Calculated properties

According to HSE06 (partly with r2SCAN force constants) + T-matrix and Boltzmann transport, O-site H (H_O) in wurtzite BeO (defect charge -1, off-center H resembling an interstitial next to a vacancy, scattering by free carriers excluded, 1e20 defects per cm³) (remark: the same calculation in r2SCAN missed its lab check on dopants that give free carriers; the defect's scattering is probably a little low) has an average defect scattering rate of 3 THz phonons from the force-constant difference alone of 1.9 ns⁻¹, an average defect scattering rate of 4 THz phonons from the force-constant difference alone of 8.2 ns⁻¹, an average defect scattering rate of 6 THz phonons from the force-constant difference alone of 96 ns⁻¹, an average defect scattering rate of 8 THz phonons from the force-constant difference alone of 200 ns⁻¹, an average defect scattering rate of 12 THz phonons from the force-constant difference alone of 140 ns⁻¹ and an average defect scattering rate of 16 THz phonons from the force-constant difference alone of 140 ns⁻¹.
According to PBEsol (partly with r2SCAN force constants) + T-matrix and Boltzmann transport, Se on As's site in zinc-blende GaAs in F-43m (charge +1, no free-carrier scattering, 1e20 defects/cm³) (remark: the same calculation in r2SCAN missed its lab check on dopants that give free carriers; the defect's scattering is probably a little low) has an average defect scattering rate of 0.5 THz phonons from the force-constant difference alone of 0.0030 ns⁻¹, an average defect scattering rate of 1 THz phonons from the force-constant difference alone of 0.071 ns⁻¹, an average defect scattering rate of 1.5 THz phonons from the force-constant difference alone of 1.1 ns⁻¹, an average defect scattering rate of 2 THz phonons from the force-constant difference alone of 6.1 ns⁻¹, an average defect scattering rate of 3 THz phonons from the force-constant difference alone of 3.3 ns⁻¹ and an average defect scattering rate of 4 THz phonons from the force-constant difference alone of 5.2 ns⁻¹.
According to HSE06 (partly with r2SCAN force constants) + T-matrix and Boltzmann transport, In-site Nb (Nb_In) in GaInO4Zn in R3m, no. 160 (ordered model, q = +2, n_def = 1×10²⁰ cm⁻³, without phonon-carrier scattering) (remark: the same calculation in r2SCAN missed its lab check on dopants that give free carriers; the defect's scattering is probably a little low; the change in the bonds probably reaches beyond the atoms calculated; the real, disordered material conducts heat much less well) has an average defect scattering rate of 0.5 THz phonons from the force-constant difference alone of 0.023 ns⁻¹, an average defect scattering rate of 1 THz phonons from the force-constant difference alone of 0.33 ns⁻¹, an average defect scattering rate of 1.5 THz phonons from the force-constant difference alone of 2.7 ns⁻¹, an average defect scattering rate of 2 THz phonons from the force-constant difference alone of 52 ns⁻¹, an average defect scattering rate of 3 THz phonons from the force-constant difference alone of 76 ns⁻¹ and an average defect scattering rate of 4 THz phonons from the force-constant difference alone of 83 ns⁻¹.
At the PBEsol (partly with r2SCAN force constants) + T-matrix and Boltzmann transport level, O-site F (F_O) in α-Al2O3 in R-3c, no. 167 (charge +1, defect conc. 1E20 cm-3, w/o free-carrier scattering) (remark: the same calculation in r2SCAN missed its lab check on dopants that give free carriers; the defect's scattering is probably a little low) shows an average defect scattering rate of 2 THz phonons from the force-constant difference alone of 0.16 ns⁻¹, an average defect scattering rate of 3 THz phonons from the force-constant difference alone of 0.88 ns⁻¹, an average defect scattering rate of 4 THz phonons from the force-constant difference alone of 3.0 ns⁻¹, an average defect scattering rate of 6 THz phonons from the force-constant difference alone of 21 ns⁻¹, an average defect scattering rate of 8 THz phonons from the force-constant difference alone of 44 ns⁻¹ and an average defect scattering rate of 12 THz phonons from the force-constant difference alone of 82 ns⁻¹.
According to HSE06 (partly with r2SCAN force constants) + T-matrix and Boltzmann transport, the H interstitial (H_i) in zinc-blende BN (charge +1, defect conc. 1E20 cm-3, w/o free-carrier scattering) (remark: the same calculation in r2SCAN missed its lab check on dopants that give free carriers; the defect's scattering is probably a little low; from a small supercell, whose images affect the defect strongly; rough, as an atom is too loosely held to be harmonic) has an average defect scattering rate of 3 THz phonons from the force-constant difference alone of 0.26 ns⁻¹, an average defect scattering rate of 4 THz phonons from the force-constant difference alone of 0.97 ns⁻¹, an average defect scattering rate of 6 THz phonons from the force-constant difference alone of 9.4 ns⁻¹, an average defect scattering rate of 8 THz phonons from the force-constant difference alone of 110 ns⁻¹, an average defect scattering rate of 12 THz phonons from the force-constant difference alone of 58 ns⁻¹ and an average defect scattering rate of 16 THz phonons from the force-constant difference alone of 52 ns⁻¹.
At the r2SCAN + T-matrix and Boltzmann transport level, Al-site Er (Er_Al) in AlN (uncharged defects, concentration 1×10^20 cm^-3) (remark: this method missed its lab check) shows an average defect scattering rate of 2 THz phonons from the force-constant difference alone of 0.60 ns⁻¹, an average defect scattering rate of 3 THz phonons from the force-constant difference alone of 3.8 ns⁻¹, an average defect scattering rate of 4 THz phonons from the force-constant difference alone of 18 ns⁻¹, an average defect scattering rate of 6 THz phonons from the force-constant difference alone of 180 ns⁻¹, an average defect scattering rate of 8 THz phonons from the force-constant difference alone of 81 ns⁻¹ and an average defect scattering rate of 12 THz phonons from the force-constant difference alone of 25 ns⁻¹.
At the PBEsol (partly with r2SCAN force constants) + T-matrix and Boltzmann transport level, Hf on Zn's site in wurtzite ZnO in P63mc (charge +2, no free-carrier scattering, 1e20 defects/cm³) (remark: the same calculation in r2SCAN missed its lab check on dopants that give free carriers; the defect's scattering is probably a little low; the change in the bonds probably reaches beyond the atoms calculated; the longest shear waves are probably too slow) shows an average defect scattering rate of 0.5 THz phonons from the force-constant difference alone of 0.50 ns⁻¹ and an average defect scattering rate of 1 THz phonons from the force-constant difference alone of 6.5 ns⁻¹.
According to r2SCAN + T-matrix and Boltzmann transport, O-site As (As_O) in monoclinic HfO2 (As relaxed away from the three-coordinate oxygen site, -1 charge state, 1×10²⁰ defects per cm³, electron–phonon scattering not included) (remark: this method missed its lab check on dopants that give free carriers; the defect's scattering is probably a little low; the host's anharmonic force constants fit less well than usual) has an average defect scattering rate of 1.5 THz phonons from the force-constant difference alone of 8.9 ns⁻¹, an average defect scattering rate of 2 THz phonons from the force-constant difference alone of 61 ns⁻¹, an average defect scattering rate of 3 THz phonons from the force-constant difference alone of 94 ns⁻¹, an average defect scattering rate of 4 THz phonons from the force-constant difference alone of 91 ns⁻¹, an average defect scattering rate of 6 THz phonons from the force-constant difference alone of 140 ns⁻¹ and an average defect scattering rate of 8 THz phonons from the force-constant difference alone of 150 ns⁻¹.
At the HSE06 (partly with r2SCAN force constants) + T-matrix and Boltzmann transport level, the Zn interstitial (Zn_i) in Si (1 × 10²⁰ cm⁻³ defects in the +1 charge state, 1 unpaired electron each, excluding scattering by free carriers) (remark: the same calculation in r2SCAN missed its lab check on dopants that give free carriers; leaves out scattering by the defect's spin or reorientation) shows an average defect scattering rate of 1 THz phonons from the force-constant difference alone of 0.014 ns⁻¹, an average defect scattering rate of 1.5 THz phonons from the force-constant difference alone of 0.078 ns⁻¹, an average defect scattering rate of 2 THz phonons from the force-constant difference alone of 0.29 ns⁻¹, an average defect scattering rate of 3 THz phonons from the force-constant difference alone of 4.6 ns⁻¹, an average defect scattering rate of 4 THz phonons from the force-constant difference alone of 37 ns⁻¹ and an average defect scattering rate of 6 THz phonons from the force-constant difference alone of 29 ns⁻¹.
According to PBEsol (partly with r2SCAN force constants) + T-matrix and Boltzmann transport, B at a substitutional site (B_Ge) in Ge (charge -1, defect conc. 1E20 cm-3, w/o free-carrier scattering) (remark: the same calculation in r2SCAN missed its lab check on dopants that give free carriers; from a small supercell, whose images affect the defect strongly; the host's gap nearly or wholly closes in this functional) has an average defect scattering rate of 0.5 THz phonons from the force-constant difference alone of 0.0031 ns⁻¹, an average defect scattering rate of 1 THz phonons from the force-constant difference alone of 0.070 ns⁻¹, an average defect scattering rate of 1.5 THz phonons from the force-constant difference alone of 1.0 ns⁻¹, an average defect scattering rate of 2 THz phonons from the force-constant difference alone of 13 ns⁻¹, an average defect scattering rate of 3 THz phonons from the force-constant difference alone of 47 ns⁻¹ and an average defect scattering rate of 4 THz phonons from the force-constant difference alone of 1.3 ns⁻¹.
According to PBEsol (partly with r2SCAN force constants) + T-matrix and Boltzmann transport, C-site Au (Au_C) in β-CSi (charge +3, defect conc. 1E20 cm-3, w/o free-carrier scattering) (remark: the same calculation in r2SCAN missed its lab check on dopants that give free carriers; the defect's scattering is probably a little low; from a small supercell, whose images affect the defect strongly) has an average defect scattering rate of 2 THz phonons from the force-constant difference alone of 0.25 ns⁻¹, an average defect scattering rate of 3 THz phonons from the force-constant difference alone of 1.6 ns⁻¹, an average defect scattering rate of 4 THz phonons from the force-constant difference alone of 12 ns⁻¹, an average defect scattering rate of 6 THz phonons from the force-constant difference alone of 90 ns⁻¹, an average defect scattering rate of 8 THz phonons from the force-constant difference alone of 120 ns⁻¹ and an average defect scattering rate of 12 THz phonons from the force-constant difference alone of 99 ns⁻¹.
At the PBEsol (partly with r2SCAN force constants) + T-matrix and Boltzmann transport level, B-site C (C_B) in cubic AsB (charge +1, defect conc. 1E20 cm-3, w/o free-carrier scattering) (remark: the same calculation in r2SCAN missed its lab check on dopants that give free carriers) shows an average defect scattering rate of 1.5 THz phonons from the force-constant difference alone of 0.0051 ns⁻¹, an average defect scattering rate of 2 THz phonons from the force-constant difference alone of 0.020 ns⁻¹, an average defect scattering rate of 3 THz phonons from the force-constant difference alone of 0.16 ns⁻¹, an average defect scattering rate of 4 THz phonons from the force-constant difference alone of 1.3 ns⁻¹, an average defect scattering rate of 6 THz phonons from the force-constant difference alone of 5.2 ns⁻¹ and an average defect scattering rate of 8 THz phonons from the force-constant difference alone of 6.6 ns⁻¹.